## RbFeNbS3 [P21/m]
DFT (r2SCAN) results
energy above hull: 35 meV/atom
cohesive energy: 4.62 eV/atom
density: 4.17 g/cm³